| formula | symmetry | method | remark | net spin moment [μB/atom] |
|---|---|---|---|---|
| Os3TiZrSc | P3m1 | r²SCAN | - | 0.00 |
| In2Ca | P6_3/mmc | r²SCAN | - | 0.00 |
| AlTi2N | R-3m | r²SCAN | - | 0.00 |
| ReW2C3 | P-6m2 | r²SCAN | - | 0.00 |
| W2TiC | P4/nmm | GGA-PBEsol | - | 0.00 |
| CrB-type tantalum monoboride | - | r²SCAN | - | 0.00 |
| Zn8TeSe2S5 | C2 | r²SCAN | - | 0.00 |
| Ta2InBiY2O12 | P2/c | GGA-PBEsol | - | 0.00 |
| Co3V | Pm-3m | r²SCAN | - | 0.46 |
| corundum-type gallia | - | r²SCAN | - | 0.00 |
| ZrB3 | R-3m | r²SCAN | - | 0.00 |
| 2H delafossite copper(I) gallium oxide | - | r2SCAN+U | - | 0.00 |
| Li2SrHfO4 | I-42m | r²SCAN | - | 0.00 |
| RhCoFeMn | F-43m | r²SCAN | - | 2.26 |
| AlTh | Cmcm | r²SCAN | the magnetic order is undecided | 0.23 |
| BeZr2B3 | P6/mmm | r²SCAN | - | 0.00 |
| rhombohedral LaAlO3 | R-3c | GGA-PBEsol | - | 0.00 |
| Ta8Ni7B6 | P-6 | r²SCAN | the magnetic order is undecided | 0.00 |
| RuW3B2 | Fmm2 | r²SCAN | - | 0.00 |
| orthorhombic perovskite lanthanum gallium oxide | - | r²SCAN | - | 0.00 |
| Mg2Sc6N | Fm-3m | r²SCAN | - | 0.00 |
| VMgSiO4 | Imma | r²SCAN | - | 0.00 |
| alpha-Zr5Si4 | - | r²SCAN | - | 0.00 |
| GaAl5O9 | P-3 | r²SCAN | - | 0.00 |
| InSeS | P2_1/c | r2SCAN+rVV10 | - | 0.00 |
| Mn5B6 | Cmmm | r²SCAN | - | 1.03 |
| Ta2N3F | P-1 | r²SCAN | - | 0.00 |
| AlHg3Te3Br3 | R3 | r2SCAN+rVV10 | - | 0.00 |
| Mg2PbO4 | P4_122 | r²SCAN | - | 0.00 |
| Al6Zn3Ni4Si | P6_3/mmc | r²SCAN | - | 0.00 |
| Hf6ZnAl2 | I4/mmm | r²SCAN | - | 0.00 |
| A15 trichromium silicide | - | r²SCAN | - | 0.00 |